Calculated properties

the aqueous conversion of [W(OH)4(H2O)2] (distorted octahedral, triplet) to [WO(OH)2(H2O)3] (octahedral, singlet) (balanced by liquid water) was studied in ωB97M-V/SMD//B3LYP-D4 with no outer waters (remark: not checked against measurements), where its standard Gibbs energy change at 25 °C equals 39.2 kJ/mol.